Formula; Case; Theory; Remark; NQCC C_Q for ¹⁷O [MHz]; EFG asymmetry parameter η
amorphous InGaZnO₄ cooled from the melt at 270 K/ps; "O atom (bonded to 2 Ga and 2 Zn; 3.54 Å from the defect) at an O vacancy holding one H (charge -1; as H on metal; the missing O was bonded to 1 In, 1 Ga and 1 Zn; nearest metals Zn at 1.6 Å, In at 2.0 Å, Ga at 2.5 Å, Zn at 3.1 Å and Zn at 3.5 Å)"; r2SCAN meta-GGA; "such values missed their lab check; a learned potential made the glass; it may ionize in a larger cell; metals trap two of the electrons, and in HSE06 such forms are almost never as stable as charge +1; includes a lasting rearrangement of the glass"; -2.47; 0.86